{"compound": "Ga3Ge2", "space_group": "P4/mbm, #127", "method": "DFT (PBEsol)", "V/N [Å³ per atom]": 19.0}
{"compound": "B2NAs", "space_group": "P-6m2, #187", "system": "with the lattice vectors of B2NP", "method": "DFT-LDA", "remark": "without LO-TO splitting", "ω_max(Γ) [cm⁻¹]": 1375}
{"compound": "AlGa2As3", "space_group": "Imm2, #44", "system": "(001) plane strained biaxially by -0.8%", "method": "HSEsol", "calculated energy band gap [eV]": 1.71}
{"compound": "BaCaMn2Bi4", "space_group": "P4mm", "system": "+2% biaxial strain in the (100) plane", "method": "WC", "remark": "not the ground state; doubtful", "density of states within about 0.2 eV of the Fermi energy [states/eV per atom]": 0.680}